Calculated properties

With harmonic transition-state theory on r2SCAN+rVV10//rev-vdW-DF2, we obtain for the reaction Mo(CH2CHCH2)Cp(CO)2* → MoCp(CO)2* + CH2CHCH2* on Mo(111) (remark: the same calculation in rev-vdW-DF2 missed its lab check on barriers) a log10 of the forward rate constant in s⁻¹ (200 °C) of 9.4, a log10 of the forward rate constant in s⁻¹ (300 °C) of 10.3, a log10 of the forward rate constant in s⁻¹ (400 °C) of 11.0, a log10 of the backward rate constant in s⁻¹ (300 °C, per site at unit coverages) of -5.3 and a log10 of the reaction probability per collision from the gas (300 °C) of 0.0.
With harmonic transition-state theory on r2SCAN+rVV10//rev-vdW-DF2, we obtain for Ru(CH₂CHCHCH₂)(ad) + O(ad) → Ru(ad) + CH₂CHCHCH₂O(ad) on Ru(101̄1) (remark: the same calculation in rev-vdW-DF2 missed its lab check on barriers; only an estimate, as no saddle converged) a log10 of the forward rate constant in s⁻¹ (200 °C, per site at unit coverages) of -8.2, a log10 of the forward rate constant in s⁻¹ (300 °C, per site at unit coverages) of -4.5, a log10 of the forward rate constant in s⁻¹ (400 °C, per site at unit coverages) of -1.9 and a log10 of the backward rate constant in s⁻¹ (300 °C, per site at unit coverages) of 2.6.